r2SCAN+rVV10 gives Ta2VBi (P4_2/mmc, no. 131) a largest atomic moment of 1.13 μB, a magnetisation of 0.00 T, a size of the spin polarisation at Fermi level of 0.00 % and a lead of parallel spins over the best other order of -28 meV per magnetic atom.